Calculated properties

r2SCAN predicts that TaMn2Pd8 [C2/m] has a mean Bader basin volume (Ta) of 12.8 Å³, a mean Bader basin volume (Mn) of 11.3 Å³ and a mean Bader basin volume (Pd) of 16.2 Å³.